Computed values

[HSE06-D3(BJ)//r²SCAN+rVV10] amorphous SiO₂ surface with an F coverage of 4.1 nm⁻², ligand transfer F* + B(CH3)3 → CH3* + BF(CH3)2, which hands CH3 to a top Si atom (originally bonded to 3 O and 1 F), 1.45 nm^2 surface supercell (remark: r2SCAN+rVV10 missed its lab check on barriers; one patch of a glass that a learned potential made; the surface is metastable, as it has a lower form): energy barrier from the adsorbed state = 2.04 eV, transition-state energy relative to the separated reactants = 1.56 eV, barrier for the reverse step, starting from the adsorbed products = 2.19 eV, max_(i<j) (E_j − E_i) along the reaction path, including desorption = 2.04 eV